Simulation summary

P(OEt)3 adsorbed on bare Cu(111), molecular adsorption, coverage 0.67 nm⁻² by r2SCAN+rVV10 => shortest O-Cu bond length between adsorbate and surface 2.37 Å, shortest P-Cu bond length between adsorbate and surface 2.20 Å, maximum adsorption-induced P–O bond length change -0.042 Å, maximum adsorption-induced C–O bond length change 0.016 Å